| compound | space group | method | remark | computed absorption onset relative to the band gap [eV] | direct optical absorption onset E_onset at 10 μm⁻¹ [eV] | α at 589 nm (direct transitions only) [per μm] | ideal solar cell efficiency η (thickness L = 0.5 μm, direct absorption) [%] |
|---|---|---|---|---|---|---|---|
| Pu₃NpK₄O₈ | R3̄m | r2SCAN shifted to the HSE06 gap | - | 0.05 | 2.45 | 4.7 | 22.1 |
| Ta₃K₂Cl₉ | C2/m | r2SCAN+rVV10 shifted to the HSE06 gap | - | 0.10 | 2.02 | 44 | 12.6 |
| MoTaTiO₆ | P3̄1c | r2SCAN+U shifted to the HSE06 gap | - | 0.04 | 2.72 | 0.00 | 12.8 |
| Ga₂BaTe₂Se₂ | Cccm | r2SCAN+rVV10 shifted to the HSE06 gap | - | 0.90 | 2.82 | 0.014 | 5.9 |
| PbBa₃Te₄ | Pmmm | r2SCAN+rVV10 shifted to the HSE06 gap | - | 0.03 | 2.26 | 0.00 | 18.2 |
| Cd₂SrRb₂Te₄ | C2/m | r2SCAN+rVV10 shifted to the HSE06 gap | - | 0.13 | 3.36 | 0.00 | 16.0 |
| PuYRbCl₆ | P3̄1c | r2SCAN+rVV10 shifted to the HSE06 gap | - | 0.04 | 1.90 | 16 | 24.6 |
| SnLa₃K₃S₈ | R3̄m | r2SCAN+rVV10 shifted to the HSE06 gap | - | 0.15 | 3.99 | 2.1 | 22.5 |
| Bi₂Sr₅OS | P4/mmm | r2SCAN shifted to the HSE06 gap with spin–orbit coupling | - | 0.13 | 2.11 | 9.8 | 26.7 |
| Ir₂CdO₆ | P3̄1m | r2SCAN shifted to the HSE06 gap | - | 0.06 | 1.36 | 73 | 31.8 |
| Ac₂PH₂Cl | P3̄m1 | r2SCAN shifted to the HSE06 gap | - | 0.39 | 3.07 | 0.00 | 11.0 |
| Mn3Cr3Sb2O16 | Cm | r2SCAN+U shifted to the HSE06 gap | - | 0.23 | 1.33 | 4.5 | 23.9 |
| HgRb₂Cs₂Sb₂ | R3̄m | r2SCAN+rVV10 shifted to the HSE06 gap | - | 0.55 | 2.31 | 2.8 | 17.1 |
| PaTm₃Cs₃S₈ | R3̄m | r2SCAN+rVV10 shifted to the HSE06 gap | 4f levels left out | 0.40 | 4.64 | 0.91 | 13.6 |
| ZnCdGe₂P₄ | I4̄ | r2SCAN shifted to the HSE06 gap | - | 0.15 | 2.59 | 2.1 | 20.9 |
| AlGaZnSe₄ | I4̄ | r2SCAN shifted to the HSE06 gap | - | 0.05 | 3.58 | 0.00 | 7.1 |
| CeCmV2O8 | I-4m2 | r2SCAN+U shifted to the HSE06 gap | - | 0.01 | 5.14 | 2.5 | 20.8 |
| FeCuO₃ | R3̄ | r2SCAN+U shifted to the HSE06 gap | - | 0.09 | 1.89 | 27 | 25.1 |
| SnGa₄Se₇ | Pc | r2SCAN+rVV10 shifted to the HSE06 gap | - | 0.18 | 3.30 | 0.00 | 6.8 |
| Al₅As₃S₃ | Pmm2 | r2SCAN shifted to the HSE06 gap | - | 0.98 | 4.01 | 0.00 | 2.7 |
| CuBrCl | Cmc21 | r2SCAN+rVV10 shifted to the HSE06 gap | - | 0.05 | 2.55 | 0.00 | 13.2 |
| SnCaSr | P6̄2m | r2SCAN shifted to the HSE06 gap | - | 0.00 | 1.44 | 63 | 5.3 |
| CaTlSbI₆ | P312 | r2SCAN shifted to the HSE06 gap with spin–orbit coupling | - | 0.35 | 2.68 | 0.00 | 11.5 |
| defect chalcopyrite zinc gallium selenide | I4̄ | r2SCAN shifted to the HSE06 gap | - | 0.03 | 3.41 | 0.00 | 11.2 |